DFT results

hexagonal TaWN₂ (#187)
functional: PET-OMat-S (machine-learned potential)
lowest optical phonon at the zone centre (negative if imaginary): 117.2 cm⁻¹

trigonal Co₆NiGe₄ (#156)
functional: PBEsol
lowest optical phonon at the zone centre (negative if imaginary): 73.52 cm⁻¹

Ga3B3As4P2 (P3m1)
functional: PET-MAD-S 1.6 (machine-learned potential)
lowest optical phonon at the zone centre (negative if imaginary): 52.75 cm⁻¹

La3Cu2Ga4 (C2/m)
functional: PBEsol
lowest optical phonon at the zone centre (negative if imaginary): 38.39 cm⁻¹

hexagonal Ti₄MoCN₂ (#187)
functional: MACE-MPA-0 (machine-learned potential)
lowest optical phonon at the zone centre (negative if imaginary): -34.54 cm⁻¹

orthorhombic La₂PdPtAu₂Al₄ (#38)
functional: PET-OMat-S (machine-learned potential)
lowest optical phonon at the zone centre (negative if imaginary): 50.53 cm⁻¹

monoclinic SnAu₂SbBi₂ (#8)
functional: PET-OMAD-S (machine-learned potential)
remark: doubtful
lowest optical phonon at the zone centre (negative if imaginary): 29.99 cm⁻¹

monoclinic InGaB₂As₄ (#8)
functional: PBEsol
lowest optical phonon at the zone centre (negative if imaginary): 38.08 cm⁻¹
onset of strong absorption (10 per μm): 1.895 eV
reflectance at 589 nm: 41.49 %
refractive index at 589 nm: 4.504
extinction coefficient at 589 nm: 0.705
refractive index at 193 nm: 1.284

trigonal Fe₃Co₄Sn₂ (#164)
functional: SevenNet-l3i5 (machine-learned potential)
lowest optical phonon at the zone centre (negative if imaginary): 51.79 cm⁻¹

monoclinic C₆H₃F₃ (#15), 3 GPa
functional: HSE06+D3(BJ)
lowest optical phonon at the zone centre (negative if imaginary): 46.50 cm⁻¹

tetragonal FeCu (#123)
functional: EAM (force field)
lowest optical phonon at the zone centre (negative if imaginary): 169.5 cm⁻¹

RbAlSbH (P63mc)
functional: PET-OMAD-S (machine-learned potential)
lowest optical phonon at the zone centre (negative if imaginary): 43.69 cm⁻¹

tetragonal Sc₃Cu₂Hg (#123)
functional: SG4
lowest optical phonon at the zone centre (negative if imaginary): 73.55 cm⁻¹

rhombohedral PtNi₃Cu₃Al (#160)
functional: MACE-MPA-0 (machine-learned potential)
lowest optical phonon at the zone centre (negative if imaginary): 80.20 cm⁻¹

Pd2AlSi (P21/c)
functional: PBEsol
lowest optical phonon at the zone centre (negative if imaginary): 91.38 cm⁻¹

trigonal Nb₃Ru₃Ge₂Si (#157)
functional: PET-OMat-S (machine-learned potential)
lowest optical phonon at the zone centre (negative if imaginary): 29.00 cm⁻¹